DFT results

tetragonal SrMgPtGe₂ in I4̄m2, under biaxial strain of +0.75% in the (001) plane by BEEF-vdW → electronic DOS in a window of about ±0.2 eV centered on the Fermi energy 0.364 states/eV per atom, E(ε) − E(0) 0.772 meV/atom, mean in-plane stress σ∥ (positive = tensile) 0.788 GPa
orthorhombic Sr₃PbTe₄ in Pmmm by rev-vdW-DF2 → average volume per atom 36.4 A^3/atom